Within PBEsol on r2SCAN geometries, nickel on the tungsten sublattice at the γus configuration for (112) slip by 1/2[11-1] in wolfram (W) (Im-3m, #229) (remark: not checked against measurements) is found to have a segregation energy at the site closest to the fault plane (negative = bound) of -1.135 eV.
Si-site Se at the (111) ESF in elemental silicon (Si) (Fd-3m, #227) (net charge 0 e) was studied in PBEsol on rescaled r2SCAN geometries (VASP) (remark: not checked against measurements), where its segregation energy at the site closest to the fault plane (negative = bound) equals -0.058 eV and its segregation energy at the lowest-energy site near the fault (negative = bound) equals -0.089 eV.
Li interstitial at the (111) intrinsic stacking fault in aluminium arsenide (AlAs) (F-43m, #216) (net charge +1 e) was studied in PBEsol on r2SCAN geometries (remark: not checked against measurements), where its minimum segregation energy over sites in the planar fault, for the side of the polar fault on which the defect has the lower energy, negative if bound to the fault equals 0.032 eV and its minimum segregation energy over sites near the planar fault, for the side of the polar fault on which the defect has the lower energy, negative if bound to the fault equals -0.003 eV.
Ta on Ru's site at the intrinsic stacking fault on (111) in Ru (Fm-3m) was studied in PBEsol on rescaled r2SCAN geometries (VASP) (remark: not checked against measurements), where its segregation energy at the site closest to the fault plane (negative = bound) equals 0.218 eV and its segregation energy at the lowest-energy site near the fault (negative = bound) equals -0.047 eV.
Within PBEsol on r2SCAN geometries, substitutional Mg on the Al site at the [001](110) unstable stacking fault in ruthenium monoaluminide (RuAl) (Pm-3m, #221) (remark: not checked against measurements; the straight path's top, though a path that relaxes sideways is lower) is found to have a segregation energy at the site closest to the fault plane (negative = bound) of -0.165 eV and a segregation energy at the lowest-energy site near the fault (negative = bound) of -0.169 eV.
Within DFT-r2SCAN, Te on N's site at the inversion domain boundary of the type IDB* on (10-10) in GaN (P63mc) (charge +1) (remark: not checked against measurements) is found to have a segregation energy at the site closest to the fault plane (negative = bound) of 0.111 eV and a segregation energy at the lowest-energy site near the fault (negative = bound) of -0.102 eV.
Substitutional Be on the In site at the (111) intrinsic stacking fault in indium monoantimonide (InSb) (F-43m, #216) (net charge -1 e) was studied in r2SCAN (VASP) (remark: not checked against measurements; uncertain by about 0.005 eV from the potential step across the fault), where its dopant segregation energy at the site closest to the fault plane, taken from the side of the polar fault with the lower dopant energy, negative values meaning segregation is favored equals 0.058 eV and its minimum segregation energy over sites near the planar fault, for the side of the polar fault on which the defect has the lower energy, negative if bound to the fault equals 0.020 eV.
Substitutional Tl on the C site at the (111) intrinsic stacking fault in carbon (C) (Fd-3m, #227) (net charge -1 e) was studied in r2SCAN (VASP) (remark: not checked against measurements), where its segregation energy at the site closest to the fault plane (negative = bound) equals -1.129 eV.
Phosphorus on a germanium site at a coherent twin boundary (CTB) on (111) in germanium (Ge) (Fd-3m, #227) (defect charge 0, associated charge carrier included, high-doping limit) was studied in HSE06 on r2SCAN geometries (VASP) (remark: not checked against measurements; the cell has little or no gap), where its segregation energy at the site closest to the fault plane (negative = bound) equals -0.031 eV and its segregation energy at the lowest-energy site near the fault (negative = bound) equals -0.037 eV.
Bromine on a tellurium site at a coherent twin boundary (CTB) on (111) in cadmium(II) telluride (CdTe) (F-43m, #216) (rotational twin, defect charge q = +1) was studied in DFT-r2SCAN (remark: not checked against measurements), where its dopant segregation energy at the site closest to the fault plane, taken from the side of the polar fault with the lower dopant energy, negative values meaning segregation is favored equals -0.010 eV.
Sb substituting for S at the I2 intrinsic stacking fault on (0001) in cadmium monosulfide (CdS) (P63mc, #186) (net charge -1 e) was studied in PBEsol on r2SCAN geometries (remark: not checked against measurements), where its dopant segregation energy at the site closest to the fault plane, taken from the side of the polar fault with the lower dopant energy, negative values meaning segregation is favored equals 0.008 eV and its minimum segregation energy over sites near the planar fault, for the side of the polar fault on which the defect has the lower energy, negative if bound to the fault equals -0.009 eV.
Within r2SCAN+rVV10 on rescaled rev-vdW-DF2 geometries, one chlorine atom incorporated on the silicon sublattice of ScSi at 0.4 Å below the scandium-terminated (010) face (axes c < a < b, Cl relaxes off the site) (remark: the same calculation in rev-vdW-DF2 missed its lab check on pure metals; reference state: run without spin, though it may be magnetic) is found to have an energy of the impurity at this site relative to the same kind of site 5.4 Å deep (negative means more stable here) of -2.16 eV.
Within r2SCAN+rVV10 on rescaled rev-vdW-DF2 geometries, the Cl_Si defect 0.6 Å beneath the Co/Si-terminated (100) surface of CoSi (Cl moves off-site on relaxation) (remark: the same calculation in rev-vdW-DF2 missed its lab check on pure metals; the slab may have a lower magnetic state; reference state: run without spin, though it may be magnetic) is found to have an energy of the impurity at this site relative to the same kind of site 4.4 Å deep (negative means more stable here) of -4.18 eV.
Within r2SCAN+rVV10 on rescaled rev-vdW-DF2 geometries, stepped Mo(321) with one Mo atom at a depth of 2.3 Å replaced by Mn (remark: the same calculation in rev-vdW-DF2 missed its lab check on pure metals; reference state: its moment differs between functionals, so its structure may too) is found to have an energy of the impurity at this site relative to the same kind of site 4.0 Å deep (negative means more stable here) of 0.00 eV.
Within DFT-r2SCAN, Cu-site V at the energy barrier top for 1/2[1-10] shear on (110) in copper (Cu) (Fm-3m, #225) (remark: not checked against measurements) is found to have a segregation energy at the site closest to the fault plane (negative = bound) of 0.053 eV and a segregation energy at the lowest-energy site near the fault (negative = bound) of -0.046 eV.
Within HSE06 on r2SCAN geometries (VASP), Tl on In's site at the intrinsic stacking fault on (111) in InP (F-43m) (charge 0) (remark: not checked against measurements) is found to have a segregation energy at the site closest to the fault plane (negative = bound) of 0.008 eV and a segregation energy at the lowest-energy site near the fault (negative = bound) of 0.000 eV.
Substitutional Hf on the Si site at the (111) intrinsic stacking fault in carborundum (SiC) (F-43m, #216) (net charge 0 e) was studied in HSE06 on r2SCAN geometries (VASP) (remark: not checked against measurements), where its segregation energy at the site closest to the fault plane (negative = bound) equals -0.212 eV and its segregation energy at the lowest-energy site near the fault (negative = bound) equals -0.214 eV.
Within PBEsol on r2SCAN geometries, substitutional Ag on the Ir site at the (111) intrinsic stacking fault in iridium (Ir) (Fm-3m, #225) (remark: not checked against measurements) is found to have a segregation energy at the site closest to the fault plane (negative = bound) of -0.239 eV.
Within PBEsol on r2SCAN geometries, silicon on the gold sublattice at the γus configuration for (111) slip by 1/6[11-2] in gold (Au) (Fm-3m, #225) (remark: not checked against measurements) is found to have a segregation energy at the site closest to the fault plane (negative = bound) of -0.089 eV.
Within DFT-r2SCAN, Na_Zn at the (0001) I1 stacking fault in zinc monoxide (ZnO) (P63mc, #186) (net charge -1 e) (remark: not checked against measurements) is found to have a dopant segregation energy at the site closest to the fault plane, taken from the side of the polar fault with the lower dopant energy, negative values meaning segregation is favored of 0.045 eV and a minimum segregation energy over sites near the planar fault, for the side of the polar fault on which the defect has the lower energy, negative if bound to the fault of 0.000 eV.
Substitutional Os on the Pt site at the (111) intrinsic stacking fault in platinum (Pt) (Fm-3m, #225) was studied in RPBE on r2SCAN geometries (remark: not checked against measurements), where its segregation energy at the site closest to the fault plane (negative = bound) equals 0.004 eV and its segregation energy at the lowest-energy site near the fault (negative = bound) equals -0.028 eV.
Within PBEsol on r2SCAN geometries, Li on Zr's site at the I2 stacking fault on (0001) in Zr (P63/mmc) (remark: not checked against measurements) is found to have a segregation energy at the site closest to the fault plane (negative = bound) of 0.064 eV and a segregation energy at the lowest-energy site near the fault (negative = bound) of -0.062 eV.
Li on Ti's site at the I2 stacking fault on (0001) in Ti (P63/mmc) was studied in DFT-r2SCAN (remark: not checked against measurements; this method probably overstates the magnetism), where its segregation energy at the site closest to the fault plane (negative = bound) equals -0.150 eV.
Si_N at the (0001) I1 stacking fault in aluminium nitride (AlN) (P63mc, #186) (net charge -1 e) was studied in HSE06 on r2SCAN geometries (remark: not checked against measurements), where its dopant segregation energy at the site closest to the fault plane, taken from the side of the polar fault with the lower dopant energy, negative values meaning segregation is favored equals -0.237 eV.